Crystal  Space group  Case  Functional  Remark  Result  measured
BiF3  Pnma, orthorhombic  -  PBEsol  -  computed lowest direct bandgap 4.536 eV  -
HfNbO4 (100)  Pmmn, orthorhombic  3.6 Å film  r2SCAN+SOC  doubtful: it includes the strain energy of another functional's geometry  specific surface energy 1.0 J m⁻²  -
epsilon-Ag3Sn  Pmmn  (100) surface, 9.8 Å film  PBEsol  -  electronic density of states near the Fermi level (within about 0.2 eV) 0.278 states/eV per atom  -
Au (001)  Im-3m, cubic  8.3 Å film  PBE  -  electronic density of states near the Fermi level (within about 0.2 eV) 0.319 states/eV per atom  -
NiSi (001)  Pmmn, orthorhombic  4.7 Å film  PBE  doubtful  electronic density of states near the Fermi level (within about 0.2 eV) 0.345 states/eV per atom  -
SnZnSeTe  P3m1, trigonal  -  rev-vdW-DF2  -  unit-cell edge length a 4.153 Å; unit-cell parameter c 16.23 Å  -
L12 Ag3Au  Pm-3m, cubic  -  RPBE  -  computed energy band gap 0.0 eV  -
CoNi3H4  Pm-3m  -  PBEsol  -  mean atomic volume 6 Å^3/atom  -
MgTaNbO6  P-421m  (100) surface, 7.1 Å film  HSE06@PBE  -  ionisation energy 9.2 eV  -
CaNi2Si2 (100)  I4/mmm, tetragonal  5.9 Å film  PBEsol  -  electronic density of states near the Fermi level (within about 0.2 eV) 0.534 states/eV per atom  -
ZrMo2  I4_1/amd, tetragonal  neutral antisite zirconium on the molybdenum sublattice, under -0.8% of biaxial strain in the (001) plane, 24-atom cell  LDA  -  electronic density of states near the Fermi level (within about 0.4 eV) 0.695 states/eV per atom  -
TiNiSi4  R-3m, rhombohedral  aluminum on the silicon site (7-fold site), 1 in 16  MACE-MPA-0 (machine-learned potential)  -  substitution energy 0.4 eV  -
ferroelectric LiTaO3 (11-20)  -  10.3 Å film  PBEsol  -  computed energy band gap 3.5 eV  bulk LiTaO3 (R3c): band gap = 4.7 eV
NbWGe2Si2  -  film with its surfaces parallel to the (100) planes, about 12 Å thick (on the ordered crystal's own axes)  rev-vdW-DF2  -  E_vac − EF 4.7 eV  -
W3MoS4Te4  P3m1, trigonal  neutral molybdenum self-interstitial, 36-atom cell  rev-vdW-DF2  -  net μ_spin per cell 0.001 μ_B; largest on-site spin moment 0.000 μ_B  -
Mn2IrPt  C2/m, monoclinic  -  PBE  not the ground state; doubtful: it includes the strain energy of another functional's geometry  heat of formation -0.1 eV per atom  -
ZnGeSn2O6  R3, rhombohedral  -  MACE-MPA-0 (machine-learned potential)  -  bulk modulus 136 GPa  -
HfZrO4  Cmmm, orthorhombic  neutral vacant hafnium site, 24-atom cell, from the pure elements  PET-OMat-S (machine-learned potential)  -  E_f 17.0 eV  -
RuMnO4  Cmmm  -  PBE  doubtful  unit-cell edge length a 6.341 Å; b-axis lattice constant 6.411 Å; unit-cell parameter c 2.982 Å; crystallographic density Dx 6.027 g cm⁻³; mean distance to the closest neighbouring atom 1.922 Å; shortest nearest-neighbor distance 1.909 Å  -
spinel Mg2GeO4  -  neutral vacant germanium site, 28-atom cell  LDA  -  computed energy gap between occupied and unoccupied states 0.000 eV  -
Hf3ZrSn4S16  P2/m, monoclinic  -  rSCAN  doubtful: it includes the strain energy of another functional's geometry  heat of formation -1.1 eV per atom  -
CoCuAl (110)  F-43m, cubic  7.7 Å film  LDA  -  electronic density of states near the Fermi level (within about 0.2 eV) 0.950 states/eV per atom; spin polarisation of the electronic states near the Fermi level -64.76 %; largest on-site spin moment 1.562 μ_B  -
NiAl  -  film with its surfaces parallel to the (110) planes, about 14 Å thick, with Ge for the outermost Al  vdW-DF-C09  -  electronic density of states near the Fermi level (within about 0.2 eV) 0.431 states/eV per atom  -
monoclinic HfO2  P2_1/c, monoclinic  nitrogen on the oxygen site (3-fold site), 12.5% N  PBEsol  -  unit-cell edge length a 5.131 Å; b-axis lattice constant 5.171 Å; unit-cell parameter c 5.243 Å; mean distance between the dopant and its 3 nearest neighbours 2.119 Å; relative change in volume per atom 1.145 %  -
LiInO2  P4/nmm  neutral Li interstitial, under +1.5% of biaxial strain in the (001) plane (on the ordered crystal's own axes), 32-atom cell, from the pure elements  PET-OMat-S+D3(BJ) (machine-learned potential)  -  E_f -1.5 eV  -
MnMoN2  P63/mmc  (11-20) surface, 4.2 Å film  r2SCAN  -  electronic density of states near the Fermi level (within about 0.2 eV) 0.611 states/eV per atom; spin polarisation of the electronic states near the Fermi level -21.28 %; largest on-site spin moment 2.393 μ_B  -
MgCdS2 (11-20)  P3m1, trigonal  6.1 Å film  PET-OMAD-S (machine-learned potential)  -  specific surface energy 0.5 J m⁻²  -
GaAlS3 (001)  C2/m, monoclinic  13.5 Å film  PET-OMAD-S (machine-learned potential)  -  specific surface energy 0.7 J m⁻²  -
NbSeTe  P6_3mc, hexagonal  two-dimensional (2D) nanosheet, 4 layers  rev-vdW-DF2  -  computed energy band gap 0.0 eV  -
In2GaAlSb3As  Cm, monoclinic  -  PET-OMAD-S (machine-learned potential)  -  bulk modulus 49 GPa  -
Li4Sr  P6_3/mmc, hexagonal  neutral vacant lithium site (next to 12 Li), 30-atom cell  vdW-DF  -  electronic density of states near the Fermi level (within about 0.4 eV) 0.620 states/eV per atom  -
NiAg  R-3m  (10-10) surface, 3.9 Å film  LDA  -  E_vac − EF 5.0 eV  -